First-principles data

Within HSE06, a neutral Au vacancy (next to 2 O) in AuO (C2/c) (32-atom cell, O-rich) (remark: doubtful: it includes the strain energy of another functional's geometry) is found to have an E_f of 0.6 eV.
The Pt_Ni defect in cubic Ni₃Si (Pm3̄m, no. 221) (1 in every 24 substituted) was studied in HSEsol, where its electronic density of states near the Fermi level (within about 0.4 eV) equals 0.374 states/eV per atom.
the orthorhombic CuPd₃Zn(001) surface (Cmcm, no. 63) (film 8.1 angstroms in thickness) was studied in HSE06, where its electron work function equals 4.8 eV.
the trigonal SnTe₂(101̄0) surface (P3̄m1, no. 164) (film 11.1 angstroms in thickness) was studied in PBEsol, where its average nearest-neighbor distance equals 2.896 Å, its extent of the slab's atomic coordinates along the surface normal equals 9.614 Å and its min. internuclear distance equals 2.854 Å.
The neutral Va_Ni defect in trigonal CoNiPtSi₆ (P3m1, no. 156) (36 atoms per supercell) was studied in PBEsol, where its electronic density of states near the Fermi level (within about 0.4 eV) equals 0.251 states/eV per atom.
Within PET-MAD-S 1.6 (machine-learned potential), the Sn_Sb defect (4-fold site) in tetragonal GeNi₄Sb₃Y₂ (P4̄m2, no. 115) (1 in every 12 substituted) is found to have a substitutional energy of 0.0 eV.
The (110) surface of V3AsN (Cmcm) (8.8 Å film) was studied in r²SCAN, where its average nearest-neighbor distance equals 2.028 Å, its extent of the slab's atomic coordinates along the surface normal equals 8.058 Å and its min. internuclear distance equals 1.850 Å.
The Sn_Sb defect in monoclinic Na₂SbScSe₄ (P2/m, no. 10) (1 in every 4 substituted) was studied in LDA (remark: doubtful: it includes the strain energy of another functional's geometry), where its substitutional energy equals -0.1 eV.
The neutral Va_F defect in trigonal F₆NbZn (P312, no. 149) (24 atoms per supercell) was studied in PBEsol, where its electronic density of states near the Fermi level (within about 0.4 eV) equals 0.799 states/eV per atom.
The (100) surface of SrAu3Si2 (C2/m) (21.9 Å film) was studied in r2SCAN+D3(BJ)-ATM+SOC (remark: doubtful: it includes the strain energy of another functional's geometry), where its surface energy per unit area equals 1.1 J/m².
The Cu_Mg defect (site 2 of 2) in orthorhombic CdMg₆O₈Zn (Cmmm, no. 65) (1 in every 12 substituted) was studied in r²SCAN, where its substitutional energy equals 4.8 eV.
The (110) surface of RuFeAl2 (Fm-3m) (8.3 Å film) was studied in r²SCAN (remark: doubtful: it includes the strain energy of another functional's geometry), where its surface energy per unit area equals 1.8 J/m².
The neutral Ta_Ga defect in tetragonal GaO₄Ta (I4₁md, no. 109) (48-atom supercell, referenced to the pure elements) was studied in MACE-MPA-0 (machine-learned potential), where its E_f equals -3.1 eV.
triclinic AlGa₂In₄O₁₂Sc (P1, no. 1) was studied in r²SCAN, where its volume equals 12 A^3/atom.
The (100) surface of Pt2CuZn (I4/mmm) (5.9 Å film) was studied in HSE06, where its electronic density of states near the Fermi level (within about 0.2 eV) equals 0.351 states/eV per atom.
Within PBEsol, the orthorhombic HfS₄Sr₂(100) surface (Pbam, no. 55) (film 14.6 angstroms in thickness) is found to have a surface energy per unit area of 0.9 J/m².